Computed values

1. [MoO(C2H6O7P2)(OH)(H2O)2]⁰(aq), distorted octahedral, doublet, ligand bound by 2 phosphoryl O, protonated at alcohol O and phosphoryl O ×2; ligand, in any protonation state: 1-hydroxyethane-1,1-diphosphonate: B3LYP-D4/C-PCM with no outer waters O-H bond length of the most positive H 0.975 Å, zero-point energy 460.4 kJ/mol, coordination number of Mo 6
2. [WO2(C2HO4)(C2O4)(H2O)]⁻(aq), distorted octahedral, singlet, ligand bound by 3 carboxyl O, protonated at carboxyl O; ligand, in any protonation state: oxalate: B3LYP-D4/C-PCM with no outer waters O-H bond length of the most positive H 0.980 Å, zero-point energy 252.9 kJ/mol, coordination number of W 6
3. [WF(OH)3(H2O)2]⁰(aq), distorted octahedral, triplet: B3LYP-D4/C-PCM with no outer waters O-H bond length of the most positive H 0.973 Å, zero-point energy 240.2 kJ/mol, coordination number of W 6
4. [WOF3(OH)(H2O)]⁻(aq), distorted octahedral, S = 1/2: B3LYP-D4/C-PCM with no outer waters O-H bond length of the most positive H 0.971 Å, zero-point energy 120.8 kJ/mol, coordination number of W 6
5. [Ni(HO2)(H2O2)(O2)(H2O)3]⁰(aq), octahedral, quartet, ligand bound by 2 O and 1 OH, protonated at O ×2 and coordinated O; ligand, in any protonation state: peroxide: B3LYP-D4/C-PCM with no outer waters (remark: a ligand is largely a radical, so the oxidation state is only formal) O-H bond length of the most positive H 0.976 Å, zero-point energy 329.5 kJ/mol, coordination number of Ni 6